Calculated properties

| crystal | space group | system | functional | remark | result |
|---|---|---|---|---|---|
| the gas-phase reaction CH3NHCH2CH2N(CH3)CH3 → CH3N(CH3)CH2CH2NCH2 + H2 | - | - | transition-state theory on ωB97M-V//PBE0-D3(BJ) with Lindemann falloff | this method missed its lab check on main-group rates | log10 of the rate coefficient in s⁻¹ at 300 °C with N2 as bath gas at 100 Pa -14.6 |
| CH2F2 precursor or reactant on a fluorinated α-Al2O3(0001) surface with 15.3 bridging fluorine atoms per nm² | - | molecularly adsorbed at 0.73 per nm² | r2SCAN+rVV10 | - | net charge of the adsorbed species by Bader partitioning 0.00 e; shift in the local vacuum level above the surface upon adsorption -0.16 eV |
| reaction Ti(CH3)2Cp2* → Ti(cyclo[CCHCHCHCH])(CH3)2(Cp)* + H* on Si-terminated C54-TiSi2(111) | - | - | r2SCAN+rVV10//rev-vdW-DF2 | this method puts whole depositions too far uphill | ΔEr (each adsorbed species calculated separately) -0.30 eV |
| clean Ru(0001) single-crystal surface | - | ordered monolayer of the thiol C6H6S (R-SH → RS* + ½ H2, R = phenyl), 2-molecule cell, 4.54 molecules/nm² | rev-vdW-DF2 | - | mean molecule–substrate bond count 3 per molecule; average S(molecule)–Ru(surface) bond distance 2.31 Å |
| H_O in a-InZnO (In:Zn = 5:1) | - | q = -1, H–In = 1.87 and 1.99 Å, nearest O at 2.43 Å from H | r2SCAN | a learned potential made the glass; this method's wavenumbers just missed their lab check | maximum harmonic vibrational wavenumber of H 1455 cm-1; Bader charge of H -0.48 e |
| TiN(100) (clean surface) | - | reaction [C4H10O3P]* + Ru(PhEt)(Et-chd) → [C4H10O3P]Ru(PhEt)* + Et-chd (Ru(PhEt)(Et-chd) = (1-ethyl-1,4-cyclohexadiene)(ethylbenzene)ruthenium) at a full inhibitor layer of butylphosphonic acid (bound by BuPO3H2 → PC4H10O3* + ½ H2; 5.6 per nm²), 1.78 nm² surface unit cell | rev-vdW-DF2//r2SCAN+rVV10 | not checked against measurements; from a constrained structure, not a true saddle; its electronic state is in doubt | activation energy Ea referenced to the adsorbed state 9.18 eV |
| Al monovacancy on the Al termination of CsCl-type NiAl(210) | - | unreconstructed surface, lowest-energy termination | PBEsol | the same calculation in r2SCAN missed its lab check on pure metals' adatoms | migration barrier parallel to [001] 1.03 eV; effective diffusion barrier along [001], formation energy plus migration barrier, stoichiometric crystal at 300 °C 1.54 eV; diffusion barrier Em perpendicular to [001] 2.27 eV; Q⊥ (E_f + Em) for diffusion perpendicular to [001], stoichiometric crystal at 300 °C 2.77 eV |
| Cd3In | Pm-3m | r2SCAN structure | HSE06 + Boltzmann transport with a constant mean free path | the same calculation in r2SCAN missed its lab check; the lattice has imaginary phonons at 295 K in one or more functionals | normal Hall coefficient at 295 K (low field, negative for n-type conduction) -0.233 ×10⁻¹⁰ m³/C |
| wurtzite AlN with Er on 8.33% of the cation sites | - | stress-free, one quasi-random Al44Er4N48 cell, uniform polarization reversal through the layered hexagonal structure | r2SCAN | not checked against measurements | energy barrier for polarization reversal 224.4 meV per formula unit; energy of the switched state referenced to the as-built state, dopants staying on the same sites 0.5 meV per formula unit; spontaneous polarization Ps (half the switched charge along c) 127.3 μC cm⁻² |
| amorphous ternary oxide containing indium and zinc in a mole ratio of 2 to 1 | - | O atom (bonded to 2 In and 1 Zn; 2.86 Å from the defect) at an O vacancy holding one H (charge +1; as H on metal; the missing O was bonded to 3 In and 1 Zn; nearest metals Zn at 1.8 Å, In at 2.1 Å, In at 2.3 Å, In at 2.6 Å and In at 3.4 Å) | r2SCAN | such values missed their lab check; a learned potential made the glass | NQCC C_Q for ¹⁷O 5.31 MHz; quadrupolar asymmetry 0.48 |
| the reaction AlHCl* → AlH* + Cl* on Al-terminated RuAl(100) | - | - | rev-vdW-DF2 | this method missed its lab check | transition-state energy relative to the adsorbed reactant 0.48 eV |
| interstitial La solute atom in hydrogen-containing amorphous silicon nitride (SiN:H, 20% H) | - | total charge +1, sample mean over the set of cells | r2SCAN | the glass is a bond-switching model; the guest binds to a flaw of the glass in some cells | Bader net charge qB of La at the initial site of the migration path 2.08 e; M_tot (initial state of migration) 0 μB; distance from La to its nearest atom at the start of migration 2.42 Å; lattice strain energy of the amorphous network before the migration jump 5.33 eV |
| amorphous InGaZnO4 of low density (4.75 g/cm³) | - | O atom (bonded to 1 In, 1 Ga and 2 Zn; 3.36 Å from the defect) at an O vacancy holding two H (charge +2; as one H on metal and a hydroxyl; the missing O was bonded to 1 Ga and 2 Zn; nearest metals Ga at 1.8 Å, Zn at 2.5 Å, Zn at 2.8 Å, In at 3.1 Å and Ga at 3.7 Å) | LAK on r2SCAN geometries | such values missed their lab check; a learned potential made the glass | NQCC C_Q for ¹⁷O 2.82 MHz |
| layered hexagonal GaN doped with 4.17 cat% B, held flat | - | in-plane lattice fixed to that of wurtzite (0001) at +2% biaxial strain, one Ga46B2N48 special quasirandom structure | r2SCAN | not checked against measurements | a lattice parameter 3.221 Å; c 5.000 Å |
| pair of neutral H and Ti atoms in vacuum | - | most stable electronic state found, E = 0 for the dissociated atoms | scalar-relativistic Hartree-Fock | not checked against measurements | interaction energy at a separation of 0.25 Å 375.1 eV; interaction energy at a separation of 0.3 Å 258.6 eV; interaction energy at a separation of 0.35 Å 181.9 eV; interaction energy at a separation of 0.4 Å 130.0 eV; interaction energy at a separation of 0.45 Å 94.52 eV; interaction energy at a separation of 0.5 Å 69.86 eV |
| missing O atom with 2 F atoms added, near the boundary of amorphous SiO2 on amorphous InGaZnO4 | - | z = 3.1 Å into amorphous InGaZnO4, with z = 0 at interface 2 | HISS | one site in one model; a lower structure may be missing; not checked against measurements | passivation reaction energy referenced to F2 molecules, with the Fermi level at mid-gap of amorphous InGaZnO4 (negative = exothermic) -5.83 eV; passivation reaction energy (negative if exothermic) from 2 HF, releasing H2, Fermi level at mid-gap of amorphous InGaZnO4 0.25 eV |
| gas-phase dissociative ionization e⁻ + SiCl3(OPh) → SiCl3 + OPh⁺ + 2 e⁻ | - | - | PBE0-D3(BJ)//ωB97X-D3(BJ) | not checked against measurements | thermodynamic threshold (T = 0 K) 12.65 eV |
| reaction Zn(NH2)2(g) + e⁻ → Zn(NH2)⁺(g) + NH2⁻(g) + e⁻ | - | - | CCSD(T)//ωB97X-D3(BJ) | not checked against measurements | thermodynamic threshold (T = 0 K) 10.98 eV |
| SiO2 on Si0.75Ge0.25(001) strained to Si | - | mean line of the regular Si atoms inside the Si0.75Ge0.25 in a stack | PBEsol ΔSCF on HSE06 geometries | one small model of the interface; the alloy is an ordered stand-in | energy separation between the Si 2p core level and the Si0.75Ge0.25 VBM, after calibration to one experimental XPS peak 99.84 eV |
| w-Al0.75Sc0.25N with 4.17% As on the anion sublattice | - | zero pressure, one Al36Sc12N46As2 SQS | r2SCAN | - | static relative permittivity εr normal to c at constant strain 9.79; ε∥(0) for E ∥ c at fixed strain 12.69 |
| BaF2(111) | - | reaction Ba* + 2 F* + 2 Sn(acac)2(g) → Ba vacancy + Ba(acac)2(g) + 2 SnF(acac)(g) at a top Ba atom (originally bonded to 7 F), 1.48 nm² cell | rev-vdW-DF2//r2SCAN+rVV10 | r2SCAN+rVV10 missed its lab check on which materials etch | overall reaction energy, normalised to the number of atoms removed 4.66 eV |
| zinc-blende BAs | - | N-on-As substitution (NAs), neutral charge state | PBEsol (partly with r2SCAN force constants) + T-matrix and Boltzmann transport | the same calculation in r2SCAN missed its lab check | threshold defect concentration (10% decrease in lattice thermal conductivity κ_lat, 300 K) 8.8e+17 cm⁻³; threshold defect concentration (50% decrease in lattice thermal conductivity κ_lat, 300 K) 1e+19 cm⁻³ |
| the gas-phase dissociative ionization e⁻ + HfH(NMe2)2 → HfH(NMe2) + NMe2⁺ + 2 e⁻ | - | - | B2GP-PLYP-D3(BJ)//ωB97X-D3(BJ) | not checked against measurements; the spin-orbit correction may lower a closed shell slightly too much; a ground state's spin is unsure; the ion is taken intact, though it has a lower isomer | thermodynamic threshold (T = 0 K) 12.89 eV |
| gas-phase reaction W(NEtMe)5 → W(NHMe)(NEtMe)4 + C2H4 | - | - | transition-state theory on r2SCAN-D4//PBE0-D3(BJ) | not checked against measurements | log10 of the first-order rate coefficient at the high-pressure limit, in s⁻¹, at 200 °C -11.9; log10 of the first-order rate coefficient at the high-pressure limit, in s⁻¹, at 300 °C -7.5; log10 of the first-order rate coefficient at the high-pressure limit, in s⁻¹, at 400 °C -4.4 |
| gaseous RuO2H | - | name: hydridodioxoruthenium | binary-encounter-Bethe (BEB) theory on Hartree-Fock orbitals with an ωB97M-V threshold | not checked against measurements; Hartree-Fock's electronic state may differ from DFT's | σ_max (total electron-impact ionization) 7.01 Å²; E(σ_max) for electron-impact ionization 96 eV |
| cubic Ta | Im-3m | free-standing wire, 1.73 nm across and running along [111],, 37 atoms/cell | r2SCAN | this method missed its lab check on elements' work functions; magnetic here, unlike the bulk, perhaps spuriously | work function 4.38 eV |
| Si28B6P4O75 glass (a borophosphosilicate with Si, B and P in the atomic proportions 14:3:2) | - | reaction B-O + NH3 → B-NH2 + H-O of one molecule with one B-O bond, at one 1.36 Å bond picked for a low product, with the attacked B bonded to 3 O, and the leaving O to 1 B and 1 Si at an angle of 149° to the bond, at the transition state | r2SCAN+rVV10 | the glass is a bond-switching model | net Bader charge of the boron atom under attack 2.39 e; net atomic charge of the leaving O from Bader analysis -1.51 e; Bader effective charge of the N atom originating from the molecule -1.52 e; AIM charge on the hydrogen atom being transferred 0.58 e |
| 2H-WS2 | P63/mmc | Cl on S's site | r2SCAN+rVV10 with HSE06 band edges | this method missed its lab check on levels | zero-phonon energy for hole capture at a centre of charge 0 1.14 eV; relaxation energy E_rel (hole capture, initial charge 0) 0.33 eV; mean phonon energy Eph for capture of a hole by the 0 charge state 24 meV; Huang–Rhys factor S (lower bound, hole capture, q = 0) 13.7; ΔEb (classical, nonradiative hole capture, q = 0) 0.50 eV; emission linewidth at 300 K for hole capture by the 0 charge state 0.32 eV |
| freestanding anatase-phase (I41/amd) TiO2 nanosheet with (112) faces and 6 cation layers | - | NH3 coverage of 1 per 29 Å² on each side | LDA on r2SCAN+rVV10 geometries | not checked against measurements | γ_surf (mean of both faces, relative to the crystal and free NH3 at 0 K) 0.2 J m⁻²; binding energy per adsorbed NH3 relative to the pristine film (negative for favorable binding) -1.634 eV |
| W adatom layer on the Si-terminated (112) face of tetragonal-phase WSi2 | - | 1.24 nm² surface supercell | r2SCAN+rVV10//rev-vdW-DF2 | not checked against measurements | mean formation energy per adsorbate under W-rich conditions (μ_W of the bulk solid) at 0.8 nm⁻² 1.53 eV; mean formation energy per adsorbate under W-rich conditions (μ_W of the bulk solid) at 17.7 nm⁻² 0.97 eV; mean formation energy per adsorbate under W-rich conditions (μ_W of the bulk solid) at 19.3 nm⁻² 1.02 eV |
| amorphous In-Ga-Zn oxide (In:Ga:Zn = 1:3:6) | - | O atom (bonded to 1 In and 2 Ga; 3.95 Å from the defect) at interstitial H (charge +1; as a hydroxyl; nearest metals Ga at 2.4 Å, Zn at 2.4 Å, Ga at 2.6 Å, In at 2.9 Å and Ga at 3.1 Å) | LAK on r2SCAN geometries | such values missed their lab check; a learned potential made the glass | NQCC C_Q for ¹⁷O 4.26 MHz |
| monoclinic HfO2 | P21/c | Li on Hf's site, charge -1 | r2SCAN | - | q_Bader(O) for one atom 2.6 Å from the defect center -1.32 e; avg. Bader charge (2 Hf sites, 3.2 Å from defect center) 2.64 e; avg. Bader charge (2 Hf sites, 3.5 Å from defect center) 2.65 e; avg. Bader charge (2 O sites, 3.5 Å from defect center) -1.30 e; avg. Bader charge (2 O sites, 3.6 Å from defect center) -1.29 e; q_Bader(Hf) for one atom 3.6 Å from the defect center 2.62 e |